First-principles data

We ran rev-vdW-DF2 on SiH2I2 adsorbed on the CH3-precovered Si-terminated TaSi2(10-12) surface (7.9 CH3/nm²) (1.53 nm² cell) (remark: the surface itself rearranges; an adsorbed state may be short-lived; it may split as it lands; the layer has a lower arrangement that the search missed) and found that its r_max(I–Si), adsorbate-internal bonds is 2.46 angstrom and its silicon–hydrogen bond length in the adsorbate is 1.49 angstrom.